Computed values

Task: estimate the PBEsol on HSE06 bands + spin-orbit coupling result for Mg3BN3 in P4/mmm (+0.8% biaxial strain in the (001) plane).
Answer: electron mobility at 300 K (mean over directions) 166.9 cm²/(V s), electron mobility at 300 K (in the strained plane, on average) 200.1 cm²/(V s) and electron mobility at 300 K (normal to the strained plane) 100.4 cm²/(V s)

Q: What does PBEsol on HSE06 bands + spin-orbit coupling give for N₄Zr₃ in C2/m?
A: The electron mobility at 300 K (mean over directions) is 80.59 cm²/(V s) and the hole mobility at 300 K (mean over directions) is 86.07 cm²/(V s).

Q: What does PBEsol on HSE06 bands + spin-orbit coupling give for RbTe₂Y in P3̄m1?
A: The electron mobility at 300 K (mean over directions) is 23.86 cm²/(V s), the electron mobility at 300 K (in the basal plane) is 30.08 cm²/(V s), the electron mobility at 300 K (along c) is 11.40 cm²/(V s), the hole mobility at 300 K (mean over directions) is 54.84 cm²/(V s), the hole mobility at 300 K (in the basal plane) is 74.59 cm²/(V s) and the hole mobility at 300 K (along c) is 15.34 cm²/(V s).

Task: estimate the PBEsol on HSE06 bands + spin-orbit coupling result for rock-salt ZnO in Fm-3m.
Answer: electron mobility at 300 K (mean over directions) 409.9 cm²/(V s), electron mobility at 300 K (in the strained plane, on average) 409.9 cm²/(V s) and electron mobility at 300 K (normal to the strained plane) 409.9 cm²/(V s)
In the lab, ZnO (wurtzite, P63mc) shows an electron mobility of 200 cm²/(V s) (bulk).